Crystal	Symmetry	Method	Formation energy [eV per atom]
orthorhombic NaCd$_{2}$GaSe$_{4}$	Pmn2$_{1}$	DFT (r2SCAN)	-0.88
tetragonal La$_{2}$CdAl$_{7}$	P4mm	DFT (r2SCAN)	-0.38